compound; space group; functional; result
FeCo3; I4/mmm; r2SCAN; "real part of the dielectric function at 633 nm -9.5; absorptive part ε_2 of the complex permittivity for 633 nm light 23"
CeTa3O9; C2/m; r2SCAN+U; "stiffness coefficient c11 368 GPa; stiffness coefficient c12 55.2 GPa; stiffness coefficient c13 167 GPa; stiffness coefficient c22 431 GPa; stiffness coefficient c23 109 GPa; stiffness coefficient c33 345 GPa"
monoclinic C16H13AuCl4N2; No. 7; r2SCAN+rVV10; heat of formation -0.1 eV atom⁻¹
triclinic FeSc2SnO6; No. 1; r2SCAN+U; incompressibility 178 GPa
tetragonal Ta5P4; No. 87; r2SCAN; "V_zz(P) 2.08 ×10²¹ V/m²; EFG asymmetry parameter η at the P site 0.99"
KH4C2PO6; P21; r2SCAN; "modulus of elasticity in shear 12.4 GPa; elastic modulus (E) 30.6 GPa; Poisson's ratio (μ) 0.24; density 2.11 g/cm3; K 17.0 GPa; universal anisotropy index A^U 2.0"
tetragonal SrIr2SiAs; No. 107; r2SCAN; "V_zz(As) 3.45 ×10²¹ V/m²; EFG asymmetry parameter η at the As site 0.00; abs(C_Q) for As 26.0 MHz; maximum arsenic nuclear quadrupole resonance (NQR) frequency 13.0 MHz"
monoclinic ordered Mg0.5Zn0.5Ir; No. 12; r2SCAN; "stiffness coefficient c11 334 GPa; stiffness coefficient c12 105 GPa; stiffness coefficient c13 125 GPa; stiffness coefficient c22 354 GPa; stiffness coefficient c23 117 GPa; stiffness coefficient c33 280 GPa"